* Sb_S point defect in suspended monolayer 2H-MoS2: HSE (remark: such sites, shapes and spins missed their lab check) total spin magnetization for charge state -1 0.0 μB, shortest Sb–Mo bond length, charge state -1 2.73 Å, atomic charge of Sb by Bader partitioning, total charge -1 0.13 e
* carbon substituting for silicon with added hydrogen close to the interface between SiO2 and Si(001), distance from interface 1 into the Si: 3.8 Å: HSE (remark: one site in one model) net spin magnetic moment in charge state +1 0.00 μB